DD-r2SCAN run on sinoite (disilicon dinitride oxide), vacancy-C pair (V_N–C_N), in the lowest form on its migration path (remark: a rival form or path lies close; not checked against measurements) finished: relaxation volume of the defect with charge 0 = 1.6 Å³
DD-r2SCAN run on monoclinic zirconium oxide, La-F pair (La_Zr–F_O), in its lowest form at each charge (remark: not checked against measurements) finished: relaxation volume of the defect with charge 0 = 13.9 Å³, slope of the defect formation energy versus biaxial strain in the (001) plane (tensile positive) for charge state 0 = -257 meV/%, dE_f/dε (uniaxial stress ∥ [100], tensile ε > 0, q = 0) = -87 meV/%
DD-r2SCAN run on diamond (carbon), Al-Al pair (Al_C–Al_C), in its lowest form at each charge finished: charge-state +1 relaxation volume, Fermi level pinned to the valence band edge = 16.0 Å³, V_rel (q = +1, E_F = CBM) = 16.8 Å³, min. slope of formation energy vs. (001) biaxial tensile strain across orientational variants of the defect, q = +1, E_F = VBM = -881 meV/%, largest (most positive) strain derivative of the formation energy among defect orientations, (001) biaxial tension, charge state +1, Fermi level at the valence band maximum = -810 meV/%, strain derivative of the defect formation energy for uniaxial stress along [110] (tensile strain positive), charge state +1, E_F at the VBM, minimum over defect orientations = -585 meV/%, max ∂E_form/∂ε for [110] uniaxial stress, tension positive, maximum taken over orientations, charge state q = +1, ε_F = VBM = -286 meV/%
DFT (r2SCAN) run on ZrSi2 (Cmcm), Cl migration by the interstitial mechanism, at rest Cl takes a site of Si and pushes that atom out, at the highest saddle for diffusion in three dimensions, Cl next to 2 Si and 3 Zr, host Si displaced off the lattice sites (remark: rough, from a coarse k-mesh) finished: relaxation volume = 30.4 Å³
hybrid DFT (HSE06) run on zincblende gallium antimonide, Cr substituting for Ga (Cr_Ga), in its lowest form at each charge (remark: not checked against measurements) finished: relaxation volume of the defect with charge 0 = 2.6 Å³, min. slope of formation energy vs. (001) biaxial tensile strain across orientational variants of the defect, charge 0 = -43 meV/%, largest (most positive or least negative) strain derivative of the formation energy among defect orientations, (001) biaxial tension, q = 0 = 6 meV/%, minimum ∂E_form/∂ε over orientations, uniaxial tension along [110] with lateral relaxation, charge state 0 = -56 meV/%, highest slope of formation energy vs. tensile strain among defect orientations, uniaxial stress along [110], charge 0 = 15 meV/%
DD-r2SCAN run on sapphire (aluminium oxide), N-C pair (N_O–C_O), in its lowest form at each charge (remark: not checked against measurements) finished: relaxation volume of the defect with charge 0 = 6.5 Å³
hybrid DFT (HSE06) run on zincblende indium(III) phosphide (F-43m), Cr substituting for In (Cr_In), in its lowest form at each charge finished: charge-state -1 relaxation volume, Fermi level pinned to the valence band edge = -7.5 Å³, V_rel (q = -1, E_F = CBM) = -21.7 Å³, min. slope of formation energy vs. (001) biaxial tensile strain across orientational variants of the defect, q = -1, E_F = VBM = -26 meV/%, largest (most positive) strain derivative of the formation energy among defect orientations, (001) biaxial tension, charge state -1, Fermi level at the valence band maximum = 58 meV/%, strain derivative of the defect formation energy for uniaxial stress along [110] (tensile strain positive), charge state -1, E_F at the VBM, minimum over defect orientations = -13 meV/%, max ∂E_form/∂ε for [110] uniaxial stress, tension positive, maximum taken over orientations, charge state q = -1, ε_F = VBM = 29 meV/%
hybrid DFT (HSE06) run on zinc-blende GaAs (F-43m), Ga on As's site, in its lowest form at each charge finished: charge-state -1 relaxation volume, Fermi level pinned to the valence band edge = 5.6 Å³, V_rel (q = -1, E_F = CBM) = -13.2 Å³, linear strain dependence of the formation energy under in-plane biaxial tension on (001), defect charge -1, Fermi level pinned at the valence band edge = -29 meV/%, strain derivative of the defect formation energy for uniaxial stress along [110] (tensile strain positive), charge state -1, E_F at the VBM, minimum over defect orientations = -34 meV/%, max ∂E_form/∂ε for [110] uniaxial stress, tension positive, maximum taken over orientations, charge state q = -1, ε_F = VBM = 6 meV/%
DFT (PBEsol) run on CaF2 (Fm-3m), interstitial Ge, in the lowest form on its migration path (remark: depends on the cell's size; not checked against measurements) finished: charge-state +2 relaxation volume, Fermi level pinned to the valence band edge = 23.2 Å³, V_rel (q = +2, E_F = CBM) = 44.8 Å³
hybrid DFT (HSE06) run on β-gallia (C2/m), Sn-C pair (Sn_Ga–C_O), in its lowest form at each charge (remark: not checked against measurements) finished: charge-state +1 relaxation volume, Fermi level pinned to the valence band edge = 11.1 Å³, V_rel (q = +1, E_F = CBM) = 18.6 Å³, linear strain dependence of the formation energy under in-plane biaxial tension on (001), defect charge +1, Fermi level pinned at the valence band edge = -346 meV/%, ∂E_form/∂ε for [100] uniaxial loading with free lateral relaxation, tensile strain positive, charge +1, Fermi energy at the VBM = -131 meV/%
DFT (r2SCAN) run on bixbyite indium sesquioxide, N-Mg pair (N_O–Mg_In), in its lowest form at each charge (remark: not checked against measurements) finished: charge-state +1 relaxation volume, Fermi level pinned to the valence band edge = -0.4 Å³, V_rel (q = +1, E_F = CBM) = 5.0 Å³
DFT (r2SCAN) run on germanium-I, H-In pair (H_i–In_Ge), in its lowest form at each charge finished: relaxation volume of the defect with charge 0 = 20.9 Å³, min. slope of formation energy vs. (001) biaxial tensile strain across orientational variants of the defect, charge 0 = -125 meV/%, largest (most positive or least negative) strain derivative of the formation energy among defect orientations, (001) biaxial tension, q = 0 = -116 meV/%, minimum ∂E_form/∂ε over orientations, uniaxial tension along [110] with lateral relaxation, charge state 0 = -67 meV/%, highest slope of formation energy vs. tensile strain among defect orientations, uniaxial stress along [110], charge 0 = -56 meV/%
hybrid DFT (HSE06) run on HZO (Pc), W-Sc pair (W_Hf–Sc_Hf), an ordered alloy, in its lowest form at each charge (remark: not checked against measurements) finished: charge-state -1 relaxation volume, Fermi level pinned to the valence band edge = -1.9 Å³, V_rel (q = -1, E_F = CBM) = -3.7 Å³
DFT (r2SCAN) run on cubic hafnium mononitride (Fm-3m), C interstitial (C_i), most stable site, C takes a site of N and pushes that atom out, C next to 6 Hf and 1 N, host N displaced off the lattice sites (remark: rough, from a coarse k-mesh) finished: relaxation volume = 14.4 Å³
hybrid DFT (HSE06) run on zincblende aluminum arsenide, Br interstitial (Br_i), in the lowest form on its migration path (remark: not checked against measurements) finished: charge-state +1 relaxation volume, Fermi level pinned to the valence band edge = 26.1 Å³, V_rel (q = +1, E_F = CBM) = 22.6 Å³
DFT (r2SCAN) run on hexagonal tantalum mononitride (P-62m), diffusion of interstitial S, at rest S takes a site of N and pushes that atom out, at the highest saddle for diffusion along [001], S next to 4 Ta and 2 N, host Ta/N displaced off the lattice sites (remark: rough, from a coarse k-mesh) finished: relaxation volume = 18.6 Å³